First-principles data

formula & case & method & remark & result \\
\hline
amorphous InGaZnO$_{4}$ with a low mass density of 5.24 g cm⁻³ & O atom (bonded to 1 In, 1 Ga and 1 Zn at 1.81 to 2.08 Å), pristine structure from quench run 1 & r²SCAN with semicore states & such values missed their lab check; a learned potential made the glass & quadrupole coupling C_Q of ¹⁷O -4.71 MHz \\
amorphous In-Ga mixed oxide with a molar In-to-Ga ratio of 1:2 & Ga atom (bonded to 4 O at 1.82 to 1.90 Å) (the lower in coupling of 2 such), pristine structure from quench run 2 & r²SCAN with semicore states & such values missed their lab check; a learned potential made the glass & quadrupole coupling C_Q of ⁷¹Ga -17.9 MHz \\
Ge(100)-(2×1), with one SH and one H on each dimer, and every SH on the same side of the row & reaction S-H* + SiMe3(NMe2) → S-SiMe3* + HNMe2 (first ligand exchange), 1.28 nm² cell & r²SCAN+rVV10 & not checked against measurements & adsorption energy before reaction (negative if bound) -0.59 eV; reaction energy (from the separated reactants to the separated products) -0.44 eV; reaction energy (from the separated reactants to the adsorbed products, before desorption) -0.81 eV; desorption energy of the gaseous product 0.36 eV \\
SiH$_{2}$I$_{2}$ adsorption complex on OH-covered amorphous SiO$_{2}$, with 4.1 OH groups/nm² & molecularly adsorbed at 0.69 per nm² & r²SCAN+rVV10 & one small patch, and a learned potential made the glass; the surface is metastable, as it has a lower form & shortest hydrogen bond (O-H···I, from the surface's H to the acceptor) 2.62 Å; largest change in I-Si bond length on adsorption 0.054 Å; largest change in Si-H bond length on adsorption -0.004 Å \\